Calculations on the gas-phase dissociative ionization e⁻ + CHF2CH2 → C2H3F⁺ + F + 2 e⁻ (parent molecule: 2,2-difluoroethyl radical) with CCSD(T)//ωB97X-D3(BJ) (remark: not checked against measurements) yield a thermochemical threshold energy at 0 K of 12.53 eV.

Calculations on the electron-attachment-induced cleavage of vapor-phase CHFBrI into neutral CHFBr and the atomic iodine anion with B2GP-PLYP-D3(BJ)//ωB97X-D3(BJ) (remark: not checked against measurements) yield a thermochemical threshold energy at 0 K of -0.87 eV.

With PBE0-D3(BJ)//ωB97X-D3(BJ), we obtain for electron ionization of gaseous AsBr with loss of a neutral bromine atom to leave As⁺ + 2e⁻ (remark: not checked against measurements; an atom's spin-orbit lowering may be too small) a thermochemical threshold energy at 0 K of 12.56 eV.

With r²SCAN-D4//ωB97X-D3(BJ), we obtain for the gas-phase dissociative ionization e⁻ + AlBr3(PMe3) → AlBr2(PMe3) + Br⁺ + 2 e⁻ (remark: not checked against measurements) a thermochemical threshold energy at 0 K of 16.26 eV.

Calculations on the gas-phase dissociative electron attachment e⁻ + CF2BrI → CFBrI + F⁻ with CCSD(T)//ωB97X-D3(BJ) (remark: not checked against measurements) yield a thermochemical threshold energy at 0 K of 1.41 eV.

Calculations on gas-phase negative ion formation via e⁻ + SnH₃(NCO) → SnH₂(NCO)⁻ + H with ωB97M-V//ωB97X-D3(BJ) (remark: not checked against measurements) yield a thermochemical threshold energy at 0 K of 0.47 eV.

Calculations on dissociative electron attachment to gas-phase ZrF producing Zr⁻ and F with r²SCAN-D4//ωB97X-D3(BJ) (remark: not checked against measurements; a ground state's spin is unsure; an atom's spin-orbit lowering may be too small) yield a thermochemical threshold energy at 0 K of 5.82 eV.

With ωB97M-V//ωB97X-D3(BJ), we obtain for the gas-phase dissociative electron attachment e⁻ + IrCp(PH3) → Ir(PH3)⁻ + Cp (remark: not checked against measurements; a ground state's spin is unsure) a thermochemical threshold energy at 0 K of 2.73 eV.